DFT results

Crystal; Case; Theory; d(As–Ga) at the TS (bond formed) [Å]; d(H–N) at the TS (bond formed) [Å]; Transition-state interatomic distance of the As–H bond broken in the reaction [Å]; Lower limit of the transition-state imaginary frequency [cm⁻¹]
clean GaN (10-10) facet; "reaction AsH3(g) → AsH2* + H* (dissociative adsorption; AsH2 goes to the Ga atom and H to the N atom) at two bonded surface atoms (bare Ga and bare N), 1.32 nm² cell"; r2SCAN+rVV10; 2.84; 1.58; 1.71; 881